DFT results

Calculations on a Ga atom (bonded to 4 O at 1.79 to 1.91 Å) in amorphous mixed oxide of indium, gallium and zinc in the atomic proportions 1:4:1 (quenched structure 5, no defects) with LAK on r²SCAN geometries (remark: such values missed their lab check; a learned potential made the glass) yield a NQCC C_Q for Ga-71 of -19.1 MHz.
With HSE06 on r²SCAN geometries, we obtain for a Ga atom (bonded to 4 O; 2.87 Å from the defect) at an O vacancy (charge +2; the missing O was bonded to 2 Ga; nearest metals Ga at 2.2 Å, Ga at 2.7 Å, Ga at 2.9 Å, In at 3.4 Å and In at 3.5 Å) in amorphous In-Ga-O with In:Ga = 1:2 (remark: such values missed their lab check; a learned potential made the glass; the sign means little, as η is near 1) a NQCC C_Q for Ga-71 of 35.8 MHz.
Calculations on a Ga atom (bonded to 4 O; 3.51 Å from the defect) at an O vacancy (charge 0; the missing O was bonded to 2 Ga and 1 Zn; nearest metals Zn at 1.3 Å, Ga at 1.6 Å, Ga at 2.8 Å, Ga at 3.2 Å and Ga at 3.5 Å) in amorphous Ga-Zn-O with Ga:Zn = 2:1 with HSE06 on r²SCAN geometries (remark: such values missed their lab check; a learned potential made the glass; includes a lasting rearrangement of the glass) yield a NQCC C_Q for Ga-71 of 29.8 MHz.
With r2SCAN, we obtain for a Ga atom (neighbours O at 1.95, 1.95, 1.97 and 1.97 Å; H at 1.55 Å; nearest metal In at 2.82 Å; 1.55 Å from the defect) at interstitial H (charge -1; as H on metal; nearest metals Ga at 1.5 Å, In at 2.0 Å, In at 2.8 Å, Ga at 3.1 Å and In at 3.5 Å) in amorphous In-Ga-O with In:Ga = 1:1 (remark: such values missed their lab check; a learned potential made the glass; usually not the lowest form at this charge) a NQCC C_Q for Ga-71 of -30.1 MHz and an asymmetry parameter of the nuclear quadrupole interaction of 0.63.
Calculations on a Ga atom (bonded to 5 O at 1.86 to 2.14 Å) in amorphous Ga-Zn-O with Ga:Zn = 1:1 (quenched structure 4, no defects) with r²SCAN with semicore states (remark: such values missed their lab check; a learned potential made the glass) yield a NQCC C_Q for Ga-71 of 14.2 MHz.
With HSE06 on r²SCAN geometries, we obtain for a Ga atom (bonded to 5 O; 2.76 Å from the defect) at an O vacancy (charge 0; the missing O was bonded to 3 Ga; nearest metals Ga at 1.4 Å, Ga at 1.6 Å, Ga at 2.8 Å, Ga at 3.2 Å and Ga at 3.4 Å) in amorphous In-Ga oxide (In:Ga = 1:5) (remark: such values missed their lab check; a learned potential made the glass) a NQCC C_Q for Ga-71 of 21.0 MHz.
Calculations on a Ga atom (bonded to 4 O; 2.77 Å from the defect) at interstitial H (charge +1; as a hydroxyl; nearest metals Zn at 2.2 Å, Zn at 2.6 Å, Ga at 2.7 Å, Ga at 2.8 Å and In at 2.9 Å) in amorphous In-Ga-Zn oxide (In:Ga:Zn = 1:2:1) with LAK on r²SCAN geometries (remark: such values missed their lab check; a learned potential made the glass) yield a NQCC C_Q for Ga-71 of 25.6 MHz.
Calculations on a Ga atom (bonded to 4 O; 2.82 Å from the defect) at interstitial H (charge +1; as a hydroxyl; nearest metals Ga at 2.3 Å, Zn at 2.3 Å, Zn at 2.7 Å, Ga at 2.8 Å and In at 3.0 Å) in a-InGaZnO4 at a low density of 5.53 g/cm³ with LAK on r²SCAN geometries (remark: such values missed their lab check; a learned potential made the glass) yield a NQCC C_Q for Ga-71 of 15.4 MHz.